First-principles data

Within HSE06, Mn on Hf's site in monoclinic HfO2 [P21/c] (charge +2, spin 5/2, about C1 symmetry, nucleus: Mn with 6 O at 1.83 to 2.05 Å, part of the defect and with the most spin) (remark: not checked against measurements) is found to have a C_Q(⁵⁵Mn) of 31.5 MHz and an EFG asymmetry (V_xx − V_yy)/V_zz of 0.40.

Within DD-PBE0 on HSE06 geometries, the Mn interstitial in Si-I (charge 0, spin 3/2, about C3v symmetry, nucleus: Mn with 10 Si at 2.42 to 2.79 Å, part of the defect and with the most spin) (remark: not checked against measurements) is found to have a C_Q(⁵⁵Mn) of 24.8 MHz.

Within r2SCAN on HSE06 geometries, Mn at the Ga position in beta-Ga2O3 [C2/m, #12] (charge +1, spin 3/2, on the Ga site with 6 O at a mean 2.00 Å, about Cs symmetry, nucleus: Mn with 6 O at 1.87 to 1.97 Å, part of the defect and with the most spin) (remark: not checked against measurements) is found to have a C_Q(⁵⁵Mn) of 10.4 MHz.

Mn on Ga's site in wurtzite GaN [P63mc] (charge +2, spin 1, about C3v symmetry, nucleus: Mn with 4 N at 1.81 Å, part of the defect and with the most spin) was studied in HSE06 (remark: not checked against measurements), where its C_Q(⁵⁵Mn) equals 3.72 MHz and its EFG asymmetry (V_xx − V_yy)/V_zz equals 0.00.

Within PBEsol on HSE06 geometries, Mn on Si's site in 4H-SiC [P63mc] (4H polytype, charge -1, spin 2, on the quasi-cubic site of Si, about Cs symmetry, nucleus: Mn with 4 C at 2.01 to 2.04 Å, part of the defect and with the most spin) (remark: not checked against measurements) is found to have a C_Q(⁵⁵Mn) of 68.8 MHz.

Within PBEsol on HSE06 geometries, Mn at the Ga position in InGaZnO4 [P2/m, #10] (Ga and Zn ordered in rows, charge +1, spin 3/2, about Cs symmetry, nucleus: Mn with 5 O at 1.78 to 2.02 Å, part of the defect and with the most spin) (remark: not checked against measurements) is found to have a C_Q(⁵⁵Mn) of 37.7 MHz.

Within DD-PBE0 on HSE06 geometries, Mn on Si's site in beta-Si3N4 [P63/m] (charge 0, spin 3/2, about Cs symmetry, nucleus: Mn with 4 N at 1.80 to 1.85 Å, part of the defect and with the most spin) (remark: not checked against measurements) is found to have a C_Q(⁵⁵Mn) of -85.6 MHz.